According to ωB97M-V//ωB97X-D3(BJ), the unimolecular decomposition of isolated IrS⁺ to Ir and S⁺ (remark: not checked against measurements; includes a large, rough spin-orbit shift) has a dissociation energy D_0 of 5.67 eV.

According to ωB97M-V//ωB97X-D3(BJ), formation of the Cl⁺ fragment ion from gaseous WOCl4⁺ by neutral loss of WOCl3 (remark: not checked against measurements) has a dissociation energy D_0 of 5.35 eV.

According to ωB97M-V//ωB97X-D3(BJ), the gas-phase dissociation nPrSH⁺ → nPr + SH⁺ (parent molecule: 1-propanethiol) (remark: not checked against measurements) has a dissociation energy D_0 of 4.46 eV.

At the ωB97M-V//ωB97X-D3(BJ) level, the gas-phase dissociation InClI2⁻ → InClI + I⁻ (remark: not checked against measurements) shows a dissociation energy D_0 of 2.04 eV.

At the ωB97M-V//ωB97X-D3(BJ) level, the gas-phase Cl-loss channel [MoOClBr]⁺ → [MoOBr]⁺ + Cl (remark: not checked against measurements) shows a dissociation energy D_0 of 3.35 eV.

According to ωB97M-V//ωB97X-D3(BJ), the gas-phase dissociation YH(OMe)2⁺ (rearranged) → Y(OMe)2 + H⁺ (remark: not checked against measurements) has a dissociation energy D_0 of 9.08 eV.

At the ωB97M-V//ωB97X-D3(BJ) level, the gas-phase dissociation CoOCl⁻ → CoCl⁻ + O (remark: not checked against measurements; unsure, as CCSD(T) disagrees) shows a dissociation energy D_0 of 5.44 eV.

According to ωB97M-V//ωB97X-D3(BJ), the gas-phase dissociation GaMe2F⁺ → GaMeF⁺ + CH3 (remark: not checked against measurements) has a dissociation energy D_0 of 0.89 eV.

According to ωB97M-V//ωB97X-D3(BJ), the gas-phase dissociation GeMe3(NSi2H6)⁺ → GeMe3 + NSi2H6⁺ (rearranged) (remark: not checked against measurements) has a dissociation energy D_0 of 1.46 eV.

At the ωB97M-V//ωB97X-D3(BJ) level, the gas-phase dissociation BH3(NHMe2)⁺ → BH3 + HNMe2⁺ (remark: not checked against measurements) shows a dissociation energy D_0 of 0.84 eV.

According to ωB97M-V//ωB97X-D3(BJ), formation of the Cl⁺ fragment ion from gaseous GeCl3⁺ by neutral loss of GeCl2 (remark: not checked against measurements) has a dissociation energy D_0 of 6.38 eV.

According to ωB97M-V//ωB97X-D3(BJ), the gas-phase dissociation SiHMe⁻ → SiH⁻ + CH3 (remark: not checked against measurements) has a dissociation energy D_0 of 2.67 eV.

At the ωB97M-V//ωB97X-D3(BJ) level, the gas-phase dissociation CuCl(NMe3)⁻ → CuCl⁻ + NMe3 (remark: not checked against measurements; the ion is at best metastable; a dipole-bound anion wouldn't show in this basis) shows a dissociation energy D_0 of 0.09 eV.

At the ωB97M-V//ωB97X-D3(BJ) level, the gas-phase dissociation AsEt2⁻ → AsEt + C2H5⁻ (remark: not checked against measurements) shows a dissociation energy D_0 of 3.48 eV.

At the ωB97M-V//ωB97X-D3(BJ) level, the gas-phase dissociation MgCl(SMe)⁻ → MgCl + SMe⁻ (remark: not checked against measurements) shows a dissociation energy D_0 of 2.30 eV.

At the ωB97M-V//ωB97X-D3(BJ) level, the gas-phase dissociation Ca(allyl)2⁻ → Ca(allyl) + allyl⁻ (remark: not checked against measurements) shows a dissociation energy D_0 of 2.30 eV.